Computed values

| Formula | Space group | System | Method | Result |
|---|---|---|---|---|
| trigonal Mg2 O3 Zn1 | #164 | +2% biaxial strain in the (0001) plane | LDA | cell parameter a 3.022 angstrom; c-axis lattice parameter 7.141 angstrom; density 4.762 g/cm³; average nearest-neighbor distance ⟨d_NN⟩ 2.104 angstrom; minimum distance from O to its nearest neighbors 2.095 angstrom; distance from O to its farthest first-shell neighbor 2.129 angstrom |
| tetragonal ordered Al₀.₇₅In₀.₂₅N | #139 | - | GGA-PBEsol | theoretical min. direct gap 3.214 eV |
| cubic O6 Rb1 W2 | #225 | +1.5% biaxial strain in the (001) plane | GGA-PBEsol | density 7.604 g/cm³; average nearest-neighbor distance ⟨d_NN⟩ 2.041 angstrom; minimum distance from O to its nearest neighbors 1.932 angstrom; distance from O to its farthest first-shell neighbor 1.969 angstrom; lattice strain perpendicular to the (001) planes -0.414 % |
| monoclinic ordered In₀.₇₅Ga₀.₂₅As₀.₂₅Sb₀.₇₅ | #8 | +0.75% uniaxial strain along [100] | PET-OMat-S (machine-learned potential) | cell volume per atom 33 Å³/atom |